First-principles data

Calculations on BrCl₂ILi₄ (Pmn2₁, No. 31) with r2SCAN+rVV10 yield an energy offset between the first and second valence bands of 0.00 eV.

With DFT (r2SCAN), we obtain for LaMgP₂Pd₅ (P4/mmm, No. 123) an imaginary part of the dielectric constant due to interband transitions at 0.5 eV of 35, an imaginary part of the dielectric constant due to interband transitions at 0.75 eV of 28, an imaginary part of the dielectric constant due to interband transitions at 1 eV of 35, an imaginary part of the dielectric constant due to interband transitions at 1.25 eV of 39, an imaginary part of the dielectric constant due to interband transitions at 1.5 eV of 39 and an imaginary part of the dielectric constant due to interband transitions at 2 eV of 18.

Calculations on At₂Cr (C2/m, No. 12) with r2SCAN+rVV10 yield a m_e* along b of 0.73 m_0, a m_e* (6° from [101]) of 0.93 m_0 and a m_e* (6° from [101̄]) of 1.4 m_0.

With DFT (r2SCAN), we obtain for Li2CuBr2Cl (Cmc21) an E_above_hull of 40 meV per atom, a cohesive energy of the solid of 3.19 eV atom⁻¹ and a crystal density of 3.32 g/cm³.

With r2SCAN+rVV10, we obtain for Br₆Fr₂SbTl (Fm3̄m, No. 225) an occupation n_6s per Tl atom of 1.9, an occupied Tl 6s band centre relative to the VBM of -4.96 eV, an occupation n_6p per Tl atom of 1.0, an occupation n_5s per Sb atom of 1.9, an occupied Sb 5s band centre relative to the VBM of -8.84 eV and an occupation n_5p per Sb atom of 2.2.

With DFT (r2SCAN), we obtain for GaNiV₂ (Immm, No. 71) a slope of ln(magnetic moment) vs. ln(volume) of 3.29 and an inverse volume compressibility of 153 GPa.

With DFT (r2SCAN), we obtain for InIr₂Si (P2/m, No. 10) a D(E_F) of 0.19 per eV per atom.

Calculations on Pd5AgAs (P4/mmm) with DFT (r2SCAN) yield an average Pd Bader charge of -0.08 e, an average Ag Bader charge of 0.11 e and an average As Bader charge of 0.28 e.

Calculations on Ag₄AlZn₃ (P4/mmm, No. 123) with DFT (r2SCAN) yield a heat of formation of 0.0 eV atom⁻¹.

Calculations on Cu₂ScSn₂ (I4/mmm, No. 139) with DFT (r2SCAN) yield an imaginary part of the dielectric constant due to interband transitions at 3 eV of 19 and an imaginary part of the dielectric constant due to interband transitions at 5 eV of 10.

With r2SCAN+rVV10, we obtain for C₈H₁₂N₂O₈Zn (P2₁/c, No. 14) an elastic constant C11 of 87.0 GPa, an elastic constant C12 of 5.6 GPa, an elastic constant C13 of 27.7 GPa, an elastic constant C22 of 36.6 GPa, an elastic constant C23 of 14.9 GPa and an elastic constant C33 of 31.5 GPa.

Calculations on Cu2WTe4 (I-42m) with r2SCAN+rVV10 yield an E_above_hull of 34 meV per atom, a cohesive energy of the solid of 3.87 eV atom⁻¹, a crystal density of 7.01 g/cm³ and a formation enthalpy with spin-orbit coupling of -0.047 eV atom⁻¹.

Calculations on AlPd₆Ta (P4/mmm, No. 123) with DFT (r2SCAN) yield a computed band gap in the presence of spin-orbit coupling of 0.00 eV.

Calculations on C15 Laves phase BaPd₂ (Fd3̄m, No. 227) with DFT (r2SCAN) yield a heat of formation of -0.6 eV atom⁻¹.

With DFT (r2SCAN), we obtain for Cu₅Pd₅Y₂ (Pmmm, No. 47) a worst-axis ρ_0λ of 19.3 ×10⁻¹⁶ Ω m².

Calculations on C₂RhTi₃ (P6₃/mmc, No. 194) with DFT (r2SCAN) yield a bulk modulus K of 221 GPa.